First-principles data

r²SCAN run on non-crystalline In-Zn oxide of metal composition In:Zn = 1:3, O atom (bonded to 1 In and 3 Zn; 2.51 Å from the defect) at an O vacancy holding two H (charge 0; as two H on metals; the missing O was bonded to 3 In and 1 Zn; nearest metals In at 2.1 Å, Zn at 2.1 Å, In at 2.2 Å, In at 2.6 Å and Zn at 2.9 Å) (remark: not checked against measurements; a learned potential made the glass; with the core hole its sign may differ) finished: ΔEB(O 1s, initial state) with respect to the pristine-film O average = -0.12 eV, initial-state chemical shift of the O 1s XPS binding energy from the same atom's defect-free value = -0.26 eV
r²SCAN run on a-InGaZnO₄ at a low density of 5.24 g/cm³, O atom (bonded to 4 In; to 3 In without the defect; 3.18 Å from the defect) at an O vacancy (charge 0; the missing O was bonded to 1 In, 1 Ga and 1 Zn; nearest metals Zn at 1.6 Å, Ga at 1.8 Å, In at 2.5 Å, Zn at 2.6 Å and In at 3.1 Å) (remark: not checked against measurements; a learned potential made the glass; with the core hole its sign may differ) finished: ΔEB(O 1s, initial state) with respect to the pristine-film O average = 0.22 eV, initial-state chemical shift of the O 1s XPS binding energy from the same atom's defect-free value = 0.41 eV